Computed values

Ga3P4 (Pmn21) by r2SCAN+rVV10 => theoretical band gap 0.0 eV
Fe3Rh4 (C2/m) by r2SCAN => net moment 2.0 μB/atom
Co4H (Pm-3m) by r2SCAN => theoretical band gap 0.0 eV
Y2Co3Ru(02-21) (R-3m) by r2SCAN => work function 3.2 eV
Zn4Sn5Sb6Te (F-43m) by r2SCAN+rVV10 => shear modulus 27 GPa, Young's modulus 68 GPa
K4Pt5I6Cl12 (P-1) by r2SCAN => shear modulus 4 GPa, Young's modulus 10 GPa
InSnSiSb (P1) by r2SCAN+rVV10 => density 5.14 g/cm³, energy above competing phases 67 meV/atom, cohesive energy 3.46 eV/atom, states at Fermi level 0.02 per eV per atom
Na2ZrS3 (C2/m) by r2SCANh => width of the voltage window against Na 1.81 V
LiCaNb3O6 (P-6c2) by r2SCAN => net moment 0.0 μB/atom
Cs2AgAlAs2 (P4_2/m) by r2SCAN+rVV10 => density 4.74 g/cm³, energy above competing phases 36 meV/atom, cohesive energy 3.01 eV/atom
Na2CoSn5 (I-42d), double counting: fixed, bands: pbesol, kelvin: 600 by PBEsol+DMFT at 600 K with a fixed double counting => magnetic ions' share of the states at the poorer edge of the gap by DMFT, taken as 0 if there is no gap or a wide band sets it 0.00 %
ZrNiGe half-Heusler by r2SCAN => density 7.36 g/cm³, energy above competing phases -96 meV/atom, cohesive energy 5.60 eV/atom